DFT results

| Crystal | System | Theory | Remark | ⁷¹Ga QCC (C_Q) [MHz] |
|---|---|---|---|---|
| underdense amorphous InGaZnO4 of density 4.75 g/cm³ | Ga atom (bonded to 4 O; 3.96 Å from the defect) at interstitial H (charge -1; as a hydroxyl; nearest metals Ga at 2.3 Å, Zn at 2.4 Å, In at 2.6 Å, Zn at 2.9 Å and In at 3.0 Å) | HSE06 on r2SCAN geometries | such values missed their lab check; a learned potential made the glass; metals trap two of the electrons, and in HSE06 such forms are almost never as stable as charge +1 | 11.4 |